Q: What does PBE give for the (0001) surface of GaP (R-3m) (19.3 Å film)?
A: The γ_surf is 1.43 J/m^2.
Experiment gives GaP (F-43m) a surface energy of 2.6 J/m² (single crystal, (100) face, indentation bend fracture).

Q: What does PET-OMat-S (machine-learned potential) give for the (10-10) surface of Pd2Si (P-62m) (5.6 Å film)?
A: The γ_surf is 1.39 J/m^2.

Task: estimate the PET-OMat-S (machine-learned potential) result for the (010) Sn₂CuAu surface (Imm2) (10.7-Å-thick slab).
Answer: γ_surf 0.87 J/m^2

Q: What does PBE give for the (110) fluorite-type lutetium dihydride surface (3.5-Å-thick slab) (remark: doubtful: it includes the strain energy of another functional's geometry)?
A: The γ_surf is 1.15 J/m^2.

Q: What does vdW-DF give for the (111) surface of L12 Fe3Pd (Pm-3m) (4.2 Å film) (remark: doubtful: it includes the strain energy of another functional's geometry)?
A: The γ_surf is 1.78 J/m^2.

Q: What does r²SCAN give for the (110) WTa surface (Cmme) (9.2-Å-thick slab)?
A: The γ_surf is 3.34 J/m^2.

Q: What does optB88-vdW give for the (110) surface of V2W3 (C2/m) (12.3 Å film) (remark: doubtful: it includes the strain energy of another functional's geometry)?
A: The γ_surf is 3.46 J/m^2.

Q: What does SevenNet-0 (machine-learned potential) give for the (100) Al₃CoRu₂ surface (Cmmm) (4.1-Å-thick slab)?
A: The γ_surf is 2.10 J/m^2.

Q: What does PBE give for the (112̄0) Zn₃SeTe₂ surface (P3m1) (8.5-Å-thick slab)?
A: The γ_surf is 0.22 J/m^2.

Task: estimate the LDA result for the (111) Ag₃Ti surface (Pm3̄m) (4.7-Å-thick slab) (remark: doubtful: it includes the strain energy of another functional's geometry).
Answer: γ_surf 1.35 J/m^2

Task: estimate the MACE-MPA-0 (machine-learned potential) result for the (001) monoclinic wolframite scandium niobate surface (5.1-Å-thick slab).
Answer: γ_surf 1.00 J/m^2

Task: estimate the LDA result for the (010) surface of BiSb3S2Te4 (Cm) (6.3 Å film) (remark: doubtful: the cells may differ in a second way, such as a distortion that only some of them made, so their differences needn't come from the stated change).
Answer: γ_surf 0.52 J/m^2

Q: What does r²SCAN give for the (110) surface of CuSi2N3 (Cmc21) (4.7 Å film)?
A: The γ_surf is 1.67 J/m^2.

Q: What does WC give for the (11-20) surface of Hg2SeTe (P3m1) (9.1 Å film) (remark: doubtful: it includes the strain energy of another functional's geometry)?
A: The γ_surf is 0.11 J/m^2.

Q: What does PBE+D3 give for the (0001) surface of α-quartz SiO2 (P3221) (18.4 Å film) (remark: doubtful: it includes the strain energy of another functional's geometry)?
A: The γ_surf is 2.31 J/m^2.
In the lab, SiO2 (quartz, P3121) shows a mean surface energy of 0.78 J/m² (powder).

Task: estimate the PET-OMat-S (machine-learned potential) result for the (100) CoTiZrSi₂ surface (I4̄m2) (3.8-Å-thick slab).
Answer: γ_surf 1.72 J/m^2

Q: What does PBE give for the (112̄0) NiCoSi₄ surface (R3̄m) (7.5-Å-thick slab) (remark: doubtful: it includes the strain energy of another functional's geometry)?
A: The γ_surf is 1.48 J/m^2.

Task: estimate the PBE result for the (101) alpha-cristobalite-like carbon dioxide surface (P4₁2₁2) (9.9-Å-thick slab) (remark: doubtful).
Answer: γ_surf -0.45 J/m^2

Task: estimate the PET-OMat-S (machine-learned potential) result for the (112̄0) Al₂GaPAs₂ surface (P3m1) (5.9-Å-thick slab).
Answer: γ_surf 0.74 J/m^2

Q: What does PET-OMat-S (machine-learned potential) give for the (100) ordered ReNi₂Ga₀.₅Al₀.₅ surface (C2/m) (10.6-Å-thick slab)?
A: The γ_surf is 2.19 J/m^2.

Task: estimate the PBEsol result for the (010) MnVBe surface (Ama2) (11.6-Å-thick slab) (remark: doubtful).
Answer: γ_surf 3.31 J/m^2

Q: What does PET-OMat-S (machine-learned potential) give for the (100) Hf₄N₃ surface (I4/mmm) (11.3-Å-thick slab)?
A: The γ_surf is 1.61 J/m^2.

Q: What does PBEsol give for the (001) surface of HfPtSi (Pnma) (15.0 Å film)?
A: The γ_surf is 2.63 J/m^2.

Task: estimate the PET-OMAD-S+D3(BJ) (machine-learned potential) result for the (010) surface of ZnGeN2 (P21/c) (12.7 Å film).
Answer: γ_surf 1.74 J/m^2